First-principles data

PrTe6U(001) [Amm2]
functional: r2SCAN+D4
E_surf: 0.15 J/m^2

olivine-type GeNaO4Sm
functional: DFT-HSE06
remark: 4f levels left out
calculated Eg (direct): 5.53 eV
calculated band gap in the presence of spin-orbit coupling: 5.38 eV

Hf3Mn8V [P3m1]
functional: DFT-r2SCAN
formation enthalpy: -0.14 eV/atom

CeLi2P2 [P-3m1]
functional: RPA on RPBE's orbitals, for r2SCAN's lowest face
RPA surface energy: 0.53 J/m^2

I4Sn [P21/c]
functional: r2SCAN+rVV10
bulk modulus B0: 8 GPa
measured: I4Sn (Pa-3): bulk modulus = 7.9 GPa (298 K, isothermal)

HgMg2Te3 [Cc]
functional: DD-r2SCANH with spin-orbit coupling
calculated bandgap: 2.21 eV

FePt4 [I4/m]
functional: DFT-r2SCAN
largest atomic magnetic moment: 3.46 μ_B
μ0M: 0.75 T
magnitude of the spin polarization at the Fermi level: 58 %
energy of the lowest non-ferromagnetic order relative to the ferromagnetic state: 73 meV per magnetic atom

Al2O5Sr2 [Ima2], O_i defect
functional: the study of a defect (r2SCAN, against HSE06's band edges, with one trapped carrier's self-interaction removed)
defect formation energy (DFE) with EF at the center of the band gap, under defect-favoring growth conditions: -1.21 eV
ΔEf of the interstitial (EF at mid-gap, μ of the pure element): -2.31 eV